Simulation summary

A neutral molybdenum-site vacancy (next to 2 S, 1 Se and 3 Te) in a sheet of Mo4SeS3Te4 (36-site supercell) was studied in HSE06 hybrid DFT (remark: doubtful), where its ionization energy equals 5.77 eV. Within DFT (PBEsol), the (101) surface of Ni2TlSe2 (space group I4/mmm) (3.7 Å film) is found to have a surface energy of 0.50 J/m2. Within DFT (PBE), an indium-on-aluminum substitution (site 1 of 2) in D022 vanadium trialuminide (space group I4/mmm, No. 139) (substitution level 1/27) is found to have a density of states within about 0.4 eV of the Fermi level of 0.304 states/eV per atom. the β-gallium oxide (001) surface (d_slab = 16.9 Å) was studied in r2SCAN+D3(BJ), where its ionization energy equals 7.06 eV. Within PET-OMat-S+D3(BJ) (machine-learned potential), a neutral lithium interstitial in ordered AlP0.5As0.5 (space group R3m, No. 160) (28-atom cell, chemical potentials of the pure elements) is found to have a defect formation energy of -0.45 eV. the NiAg2Cu2Al5 (010) surface (space group Cm, No. 8) (d_slab = 4.1 Å) was studied in DFT (PBEsol), where its mean distance to the nearest neighbour equals 2.479 Å, its distance between the film's outermost nuclei equals 2.811 Å and its shortest distance between two atoms equals 2.364 Å. Within DFT (PBE), the tetragonal strontium titanate (100) surface (d_slab = 5.6 Å) is found to have a mean distance to the nearest neighbour of 1.973 Å, a distance between the film's outermost nuclei of 4.698 Å and a shortest distance between two atoms of 1.777 Å. A (110) thin film of InAs (indium arsenide) (about 9 Å thick, with nitrogen in place of the outermost arsenic) was studied in HSEsol, where its electron affinity equals 5.13 eV.